Computed values

| formula | space group | method | remark | magnetic moment [μB per atom] |
|---|---|---|---|---|
| CoNi3Si8 | Pm-3m | r2SCAN | - | 0.00 |
| Sm<sub>2</sub>Rh<sub>3</sub>Ga<sub>9</sub> intermetallic | Cmcm | r2SCAN | 4f moments left out | 0.00 |
| Sc<sub>4</sub>AgZn<sub>3</sub> intermetallic | R-3m | r2SCAN | - | 0.00 |
| MgGa | I41/a | r2SCAN | - | 0.00 |